Au₆Ag₂In (space group C2/m), (010) slab, 8.3 Å film | HSE12s (remark: doubtful: it includes the strain energy of another functional's geometry) | surface energy 0.89 J/m2
MnPd₄Cu₄ (space group I4/mmm), (110) slab, 11.1 Å film | HSE (remark: doubtful: it includes the strain energy of another functional's geometry) | surface energy 1.38 J/m2
CsICl₆ (space group R3̄m), (112̄0) slab, 10.0 Å film | HSE | surface energy 0.01 J/m2
SrNiF₄ (space group Cmc2₁), (010) slab, 14.3 Å film | PET-OMat-S+D3(BJ) (machine-learned potential) (remark: not the ground state) | surface energy 0.55 J/m2
Cs₂Ni₃Te₄ (space group Fmmm), (110) slab, 5.7 Å film | TM (remark: doubtful: it includes the strain energy of another functional's geometry) | surface energy 0.57 J/m2
Fr₂MgF₄ (space group I4/mmm), (100) slab, 10.5 Å film | GGA-PBEsol | surface energy 0.32 J/m2
Nb2Au (space group P4/nmm), (100) surface, 10.1 Å film | r2SCAN+rVV10 | surface energy 2.54 J/m2
CrIrGa2 (space group Fm-3m), (110) surface, 8.5 Å film | LDA (remark: doubtful: it includes the strain energy of another functional's geometry) | surface energy 1.68 J/m2
Pt₂CuIn (space group I4/mmm), (100) slab, 8.1 Å film | MS0 (remark: doubtful: it includes the strain energy of another functional's geometry) | surface energy 1.73 J/m2
CoMnS₃ (space group P2₁/m), (010) slab, 11.4 Å film | PET-OMat-S (machine-learned potential) | surface energy 0.65 J/m2
RuSn4 (space group Ccce), (110) surface, 10.9 Å film | PET-OMAD-S (machine-learned potential) | surface energy 0.85 J/m2
Ti₃Pt₃Ge₂Si (space group Imm2), (100) slab, 4.2 Å film | TM (remark: doubtful: it includes the strain energy of another functional's geometry) | surface energy 2.18 J/m2
Hf2PdCu2 (space group P4/mbm), (100) surface, 13.6 Å film | SevenNet-l3i5 (machine-learned potential) | surface energy 1.52 J/m2
Ni₄ZnAl (space group C2/m), (100) slab, 11.5 Å film | r²SCAN | surface energy 2.38 J/m2
Ir₂In₃ (space group P3̄m1), (0001) slab, 11.0 Å film | MACE-MPA-0 (machine-learned potential) | surface energy 0.98 J/m2
LiMgBN₂ (space group I4̄m2), (100) slab, 15.1 Å film | r²SCAN | surface energy 0.78 J/m2
MgLaPd₂Zn (space group I4̄m2), (100) slab, 6.0 Å film | r²SCAN | surface energy 1.13 J/m2
FePTe (space group P2₁/c), (001) slab, 11.0 Å film | LDA (remark: doubtful: it includes the strain energy of another functional's geometry) | surface energy 1.35 J/m2
Ba2CdB2O6 (space group C2/m), (100) surface, 4.2 Å film | r2SCAN+D3(BJ)+SOC | surface energy 0.99 J/m2
ScNiAlN (space group P4/nmm), (100) surface, 5.0 Å film | HSE (remark: doubtful: it includes the strain energy of another functional's geometry) | surface energy 1.80 J/m2
yttrium orthotantalate (space group I4₁md), (110) slab, 4.9 Å film | MS2 (remark: doubtful: it includes the strain energy of another functional's geometry) | surface energy 0.69 J/m2
Ca₂PtPd (space group Fm3̄m), (110) slab, 4.9 Å film | GGA-PBEsol | surface energy 0.80 J/m2
Hf₂Au₂In (space group P4₂/mnm), (101) slab, 10.2 Å film | r2SCAN+rVV10+SOC (remark: doubtful: it includes the strain energy of another functional's geometry) | surface energy 1.85 J/m2
Pt₂Cu (space group Cmcm), (010) slab, 11.5 Å film | r2SCAN+SOC | surface energy 2.27 J/m2
Sc₂SbS (space group R3m), (112̄0) slab, 3.7 Å film | LDA (remark: doubtful: it includes the strain energy of another functional's geometry) | surface energy 0.97 J/m2
PtNiZn3 (space group C2/c), (010) surface, 13.6 Å film | vdW-DF3-opt2 (remark: doubtful: it includes the strain energy of another functional's geometry) | surface energy 1.15 J/m2
La3Rh2In3 (space group C2/m), (010) surface, 9.6 Å film | GGA-PBEsol | surface energy 1.20 J/m2
Y₆GeTe₃Se₂ (space group C2/m), (010) slab, 18.6 Å film | HSE (remark: doubtful: it includes the strain energy of another functional's geometry) | surface energy 0.79 J/m2
CrCoPt₂ (space group I4/mmm), (100) slab, 5.6 Å film | SevenNet-0 (machine-learned potential) (remark: not the ground state) | surface energy 2.06 J/m2
MgSnP (space group P4/nmm), (100) slab, 4.4 Å film | r2SCAN+SOC (remark: doubtful: it includes the strain energy of another functional's geometry) | surface energy 0.54 J/m2
Mg₂ScPd (space group F4̄3m), (110) slab, 7.1 Å film | PET-OMat-S (machine-learned potential) | surface energy 0.86 J/m2
Y₂Sc₄Sn₃O₂ (space group I4/mmm), (101) slab, 12.8 Å film | optB88-vdW (remark: doubtful: it includes the strain energy of another functional's geometry) | surface energy 1.32 J/m2